Simulation summary

NH2* on Al/Ir-terminated IrAl(110), supercell area of 1.02 nm²
functional: r2SCAN+rVV10//rev-vdW-DF2
remark: not checked against measurements
mean reaction energy per adsorbate for forming the adlayer from NH3(g) and H2(g), at 1.0 nm⁻²: -0.60 eV
mean reaction energy per adsorbate for forming the adlayer from NH3(g) and H2(g), at 3.9 nm⁻²: -0.63 eV
mean reaction energy per adsorbate for forming the adlayer from NH3(g) and H2(g), at 5.9 nm⁻²: -0.58 eV
mean reaction energy per adsorbate for forming the adlayer from NH3(g) and H2(g), at 7.8 nm⁻²: -0.57 eV
mean reaction energy per adsorbate for forming the adlayer from NH3(g) and H2(g), at 8.8 nm⁻²: -0.40 eV

NH* on Al/Sc-terminated Al3Sc(111), supercell area of 1.16 nm²
functional: rev-vdW-DF2
remark: not checked against measurements; lies above a mixture of thinner and denser layers in rev-vdW-DF2
mean reaction energy per adsorbate for forming the adlayer from NH3(g) and H2(g), at 8.6 nm⁻²: -1.17 eV
mean reaction energy per adsorbate for forming the adlayer from NH3(g) and H2(g), at 12.1 nm⁻²: -1.06 eV

Si-terminated NiSi2(111) with an adlayer of SiH, supercell area of 1.15 nm²
functional: rev-vdW-DF2
remark: not checked against measurements; lies above a mixture of thinner and denser layers in rev-vdW-DF2
mean reaction energy per adsorbate for forming the adlayer from SiH4(g) and H2(g), at 3.5 nm⁻²: -0.43 eV

H adatom overlayer on Co/Si-terminated CoSi(100), supercell area of 1.17 nm²
functional: rev-vdW-DF2
remark: not checked against measurements; the surface itself rearranges
average formation energy per adsorbed species at 23.9 per square nanometre, relative to H2 in the gas phase: -0.01 eV

CH-covered Co(0001), supercell area of 0.85 nm²
functional: optB88-vdW//rev-vdW-DF2
remark: not checked against measurements
mean reaction energy per adsorbate for forming the adlayer from CH4(g) and H2(g), at 18.8 nm⁻²: 1.47 eV

layer of adsorbed N(CH3)2 on N-terminated ε-TaN(10-11), supercell area of 1.12 nm²
functional: optB88-vdW//rev-vdW-DF2
remark: not checked against measurements; a forced packing, past saturation
adsorbate formation energy, averaged over all adsorbates at 6.3/nm², with respect to CH4(g), NH3(g) and H2(g): 0.97 eV
adsorbate formation energy, averaged over all adsorbates at 7.1/nm², with respect to CH4(g), NH3(g) and H2(g): 1.46 eV

atomic B adlayer on Mo(111), supercell area of 1.2 nm²
functional: r2SCAN+rVV10//rev-vdW-DF2
mean reaction energy per adsorbate for forming the adlayer from BH3(g) and H2(g), at 0.8 nm⁻²: -1.33 eV
mean reaction energy per adsorbate for forming the adlayer from BH3(g) and H2(g), at 2.5 nm⁻²: -2.03 eV
mean reaction energy per adsorbate for forming the adlayer from BH3(g) and H2(g), at 8.3 nm⁻²: -1.89 eV
mean reaction energy per adsorbate for forming the adlayer from BH3(g) and H2(g), at 11.6 nm⁻²: -1.86 eV
mean reaction energy per adsorbate for forming the adlayer from BH3(g) and H2(g), at 17.5 nm⁻²: -1.73 eV
mean reaction energy per adsorbate for forming the adlayer from BH3(g) and H2(g), at 23.3 nm⁻²: -1.63 eV

an adlayer of CHC on Si/Ti-terminated C54-TiSi2(131) (axes a < b < c), 1.11 nm² cell
functional: optB88-vdW//rev-vdW-DF2
remark: not checked against measurements; the surface itself rearranges; lies above a mixture of thinner and denser layers in rev-vdW-DF2
mean reaction energy per adsorbate for forming the adlayer from CH4(g) and H2(g), at 7.2 nm⁻²: 3.14 eV

atomic C adlayer on Ru(10-15), supercell area of 1.35 nm²
functional: RPBE//rev-vdW-DF2
mean reaction energy per adsorbate for forming the adlayer from CH4(g) and H2(g), at 0.7 nm⁻²: 1.41 eV
mean reaction energy per adsorbate for forming the adlayer from CH4(g) and H2(g), at 3.0 nm⁻²: 1.48 eV

an adlayer of atomic B on Rh(211), 1.07 nm² cell
functional: r2SCAN+rVV10//rev-vdW-DF2
remark: the surface itself rearranges; the slab's lower magnetic state isn't used
mean reaction energy per adsorbate for forming the adlayer from BH3(g) and H2(g), at 23.4 nm⁻²: -1.56 eV

atomic C adlayer on W(110), supercell area of 1.14 nm²
functional: rev-vdW-DF2
remark: the surface itself rearranges; lies above a mixture of thinner and denser layers in rev-vdW-DF2
mean reaction energy per adsorbate for forming the adlayer from CH4(g) and H2(g), at 8.8 nm⁻²: 0.96 eV
mean reaction energy per adsorbate for forming the adlayer from CH4(g) and H2(g), at 9.7 nm⁻²: 0.98 eV

NH(ads) on θ-phase CuAl2(001), Al termination, supercell area of 1.46 nm²
functional: optB88-vdW//rev-vdW-DF2
remark: not checked against measurements; the surface itself rearranges
mean reaction energy per adsorbate for forming the adlayer from NH3(g) and H2(g), at 10.9 nm⁻²: -1.33 eV
mean reaction energy per adsorbate for forming the adlayer from NH3(g) and H2(g), at 11.6 nm⁻²: -1.24 eV
mean reaction energy per adsorbate for forming the adlayer from NH3(g) and H2(g), at 13.0 nm⁻²: -1.05 eV

layer of O adatoms on Si-terminated IrSi (011) (axes b < a < c), supercell area of 1.57 nm²
functional: r2SCAN+rVV10//rev-vdW-DF2
remark: not checked against measurements; the surface itself rearranges; at best metastable in rev-vdW-DF2; may be far too high, as forms that rebuild the surface were set aside
average formation energy per adsorbed species at 12.7 per square nanometre, relative to O2 in the gas phase: -2.52 eV
average formation energy per adsorbed species at 13.3 per square nanometre, relative to O2 in the gas phase: -2.51 eV
average formation energy per adsorbed species at 15.3 per square nanometre, relative to O2 in the gas phase: -2.11 eV

adlayer of MoCp on Mo/Si-terminated tetragonal MoSi2(110), supercell area of 1.61 nm²
functional: r2SCAN+rVV10//rev-vdW-DF2
remark: not checked against measurements; lies above a mixture of thinner and denser layers in rev-vdW-DF2
E_f per adsorbate at 1.2 nm⁻² (average, referenced to Mo(s), CH4(g) and H2(g)): 5.35 eV
E_f per adsorbate at 3.1 nm⁻² (average, referenced to Mo(s), CH4(g) and H2(g)): 5.58 eV

an adlayer of NH on Al/Ni-terminated NiAl(110), 0.94 nm² cell
functional: r2SCAN+rVV10//rev-vdW-DF2
remark: not checked against measurements; lies above a mixture of thinner and denser layers in rev-vdW-DF2
mean reaction energy per adsorbate for forming the adlayer from NH3(g) and H2(g), at 4.3 nm⁻²: -0.46 eV

Al-terminated Al3Ti(110) with an adlayer of O atoms, supercell area of 1.4 nm²
functional: rev-vdW-DF2
remark: not checked against measurements; the surface itself rearranges
average formation energy per adsorbed species at 19.3 per square nanometre, relative to O2 in the gas phase: -4.44 eV

C2H5* on Al/Rh-terminated RhAl(110), supercell area of 1.01 nm²
functional: rev-vdW-DF2
remark: not checked against measurements
mean reaction energy per adsorbate for forming the adlayer from CH4(g) and H2(g), at 7.9 nm⁻²: 1.71 eV
mean reaction energy per adsorbate for forming the adlayer from CH4(g) and H2(g), at 8.9 nm⁻²: 1.95 eV

Si-terminated Mo5Si3(110) with an adlayer of Mo atoms, supercell area of 1.01 nm²
functional: optB88-vdW//rev-vdW-DF2
remark: not checked against measurements
average formation energy per adsorbate at a coverage of 1.0 nm⁻², relative to bulk Mo: 1.60 eV
average formation energy per adsorbate at a coverage of 14.9 nm⁻², relative to bulk Mo: 0.58 eV
average formation energy per adsorbate at a coverage of 17.9 nm⁻², relative to bulk Mo: 0.73 eV

an adlayer of atomic P on Si-terminated MnP-type RhSi(011) (axes b < a < c), 1.58 nm² cell
functional: optB88-vdW//rev-vdW-DF2
remark: not checked against measurements; at best metastable in rev-vdW-DF2; lies above a mixture of thinner and denser layers in rev-vdW-DF2
mean reaction energy per adsorbate for forming the adlayer from PH3(g) and H2(g), at 15.8 nm⁻²: -0.39 eV

Si-terminated TaSi2(10-12) with an adlayer of CH, supercell area of 1.53 nm²
functional: r2SCAN+rVV10//rev-vdW-DF2
remark: not checked against measurements; the surface itself rearranges
mean reaction energy per adsorbate for forming the adlayer from CH4(g) and H2(g), at 7.9 nm⁻²: 1.25 eV
mean reaction energy per adsorbate for forming the adlayer from CH4(g) and H2(g), at 9.8 nm⁻²: 1.38 eV
mean reaction energy per adsorbate for forming the adlayer from CH4(g) and H2(g), at 10.5 nm⁻²: 1.41 eV

Si-terminated NbSi2(10-12) with an adlayer of Br atoms, supercell area of 1.53 nm²
functional: optB88-vdW//rev-vdW-DF2
remark: not checked against measurements; the surface itself rearranges; at best metastable in rev-vdW-DF2; may be far too high, as forms that rebuild the surface were set aside
average formation energy per adsorbed species at 11.1 per square nanometre, relative to Br2 in the gas phase: -1.25 eV
average formation energy per adsorbed species at 11.7 per square nanometre, relative to Br2 in the gas phase: -1.10 eV

Co adlayer on the mixed Al/Co-terminated CoAl(110) surface, supercell area of 0.91 nm²
functional: optB88-vdW//rev-vdW-DF2
remark: not checked against measurements; at best metastable in rev-vdW-DF2; lies above a mixture of thinner and denser layers in rev-vdW-DF2
average formation energy per adsorbate at a coverage of 18.6 nm⁻², relative to bulk Co: 0.35 eV

Br adatom overlayer on N/Ti-terminated TiN(100), supercell area of 1.07 nm²
functional: rev-vdW-DF2
remark: not checked against measurements
average formation energy per adsorbed species at 7.5 per square nanometre, relative to Br2 in the gas phase: -1.78 eV
average formation energy per adsorbed species at 8.4 per square nanometre, relative to Br2 in the gas phase: -1.67 eV
average formation energy per adsorbed species at 9.3 per square nanometre, relative to Br2 in the gas phase: -1.49 eV
average formation energy per adsorbed species at 11.2 per square nanometre, relative to Br2 in the gas phase: -1.22 eV

Si-terminated CoSi2(111) with an adlayer of F atoms, supercell area of 1.12 nm²
functional: r2SCAN+rVV10//rev-vdW-DF2
remark: not checked against measurements; the surface itself rearranges; the thin slab's top layer has slid
average formation energy per adsorbed species at 8.1 per square nanometre, relative to F2 in the gas phase: -4.28 eV